Simulation summary

bulk diffusion of Au in fcc Rh
functional: r2SCAN
remark: this method missed its lab check
Em of the substitutional Au–Rh vacancy pair: 1.88 eV

substitutional Cl on the O site in amorphous In-Ga-O (In:Ga = 1:2), 3-fold O site, pre-defect distances 1.94/1.97 Å to Ga and 2.19 Å to In
functional: r2SCAN
remark: a learned potential made the glass; not checked against measurements; one site in one model
Fermi level, counted upwards from the conduction band minimum, at which the ion takes two electrons and parts into a neutral O vacancy and a distant ion (charge +1): 1.05 eV

product complex of the gas-phase abstraction SiH(N(CH3)2)3 + F → SiH(N(CH2)(CH3))(N(CH3)2)2 + HF, total electron spin 1/2
functional: PBE0-D3(BJ)//ωB97X-D3(BJ)
remark: not checked against measurements
enthalpy change from the free reactants at 298 K: -222.0 kJ/mol

missing O atom with 2 Cl atoms added, near the boundary of amorphous Al2O3 on amorphous InGaZnO4, a-Al2O3 side of interface 1, d = 0.6 Å
functional: HISS
remark: one site in one model; a lower structure may be missing; its depth differs with its charge; not checked against measurements
energy required to remove 2 Cl as free atoms, with the charge staying at +2: 0.48 eV
energy released on binding 2 free Cl atoms, for EF = E_VBM of amorphous InGaZnO4: 0.48 eV